We ran HSE06 on Mn$_{2}$Ag$_{2}$NiO$_{6}$ (space group R$\bar{3}$, no. 148) (remark: not the ground state) and found that its calculated E$_{g}$ is 2.48 eV. We ran r2SCAN+SOC on Au8In2SnPbSb4 (space group Cmmm) and found that its E$_{f}$ is -0.08 eV/atom. When Ti$_{2}$Pb$_{2}$O$_{5}$ (space group P4/mmm, no. 123) is calculated with HSE12s (remark: without LO-TO splitting), the ω$_{max}$(Γ) is 541 1/cm. When Nb3InN (space group Cmcm) is calculated with PBEsol, the D(E) averaged from about 0.2 eV below to about 0.2 eV above E$_{F}$ is 0.683 states/eV per atom, the Hill shear modulus is 60.07 GPa, the E$_{Hill}$ is 162.1 GPa, the isotropic Poisson ratio (VRH) is 0.349, the longitudinal acoustic velocity (polycrystalline average) is 5.478 km s⁻¹ and the shear sound speed (polycrystalline) is 2.639 km s⁻¹. When Hg7Se6Te (space group R3m) is calculated with SevenNet-l3i5 (machine-learned potential) (remark: without LO-TO splitting), the ω$_{max}$(Γ) is 165 1/cm. We ran r2SCAN on MgLa2CrO6 (space group R-3) (-0.8% biaxial strain in the (0001) plane) and found that its strain component in the direction normal to (0001) is 0.551 %. When Nb$_{5}$BaO$_{8}$ (space group P4/m, no. 83) is calculated with r2SCAN+SOC, the D(E) averaged from about 0.4 eV below to about 0.4 eV above E$_{F}$ is 0.165 states/eV per atom. When C10Br8N2 (space group P21/c) (at 2 GPa) is calculated with HSE06+D3(BJ), the m$_{e}$* is 1.78 m_0. When AgRh$_{5}$ (space group Cmmm, no. 65) is calculated with PBEsol, the E$_{f}$ is 0.19 eV/atom. We ran MGGAC on Rb$_{2}$GeClBr$_{5}$ (space group I4mm, no. 107) (+1.6% biaxial strain in the (001) plane) and found that its m$_{e}$* is 0.54 m_0. We ran r2SCAN on C$_{10}$H$_{8}$As$_{3}$O$_{6}$Ta (space group C2, no. 5) and found that its calculated E$_{g}$ is 1.83 eV. We ran r2SCAN+D3(BJ) on Ga$_{2}$TeS (space group P$\bar{3}$m1, no. 164) (+1.6% uniaxial strain along [1-100], other dimensions held) and found that its E(ε) − E(0) is 1.766 meV atom⁻¹ and its stress along the uniaxial loading direction (positive for tension) is 1.485 GPa.